DFT results

Calculations on the (100) FeScGe surface in I4/mmm (7.8 Å thick) with r²SCAN yield a calculated bandgap energy of 0.00 eV.

With HISS, we obtain for CdAl5Ni2Pt3Co in P1 (distant dopant pair) (remark: not the ground state; doubtful: it includes the strain energy of another functional's geometry) a pair interaction energy (negative = attractive) of 0.082 eV.

With HSE06, we obtain for the point defect Vac_P^0 (site 2 of 3) in In3P2As in C2 (supercell of 36 atoms) a calculated largest energy gap near the Fermi level of 0.572 eV.

With HSE06, we obtain for the point defect W_Hf in OII-HfO2 (substituted fraction x = 1/8) a calculated E_LUMO − E_HOMO of 2.182 eV, a net spin magnetisation per cell of 2 μB and a maximum spin magnetic moment on a single atom of 1.054 μB.

With r²SCAN, we obtain for the (100) La5NS4 surface in I4/mmm (8.1 Å thick) an average nearest-neighbor distance of 2.701 Å, a film thickness (nucleus to nucleus) of 6.616 Å and a smallest interatomic separation of 2.228 Å.

Calculations on the (001) VZnO3 surface in P-1 (10.0 Å thick) with MS1 yield an electron affinity χ of 4.17 eV.

Calculations on the (0001) Co2Fe7 surface in P-3m1 (21.8 Å thick) with r²SCAN yield a calculated bandgap energy of 0.00 eV.

Calculations on AuCuV in Ama2 with vdW-DF2 yield a N(E) within ~0.4 eV of EF of 0.907 states/eV per atom.

Calculations on the point defect Vac_Cs^0 in Cu4CsSe3 in P4/mmm (supercell of 32 atoms) with PBEsol yield a N(E) within ~0.4 eV of EF of 0.552 states/eV per atom.

With PBEsol, we obtain for KHgTlTe in F-43m (remark: doubtful) an average electronic part of the relative permittivity of 13.19 and a n∞ (orientational average) of 3.631.

With HSE06, we obtain for a thin film exposing the (10-10) face of Pd2Te3 (approximately 11 Å thick) a calculated bandgap energy of 0.00 eV.

Calculations on the point defect Vac_Al^0 in Al2Ga8Zn in P4/mmm (33-atom cell, μi = μi(pure element)) with LDA (remark: doubtful: it includes the strain energy of another functional's geometry) yield a defect formation enthalpy ΔHf of 0.13 eV.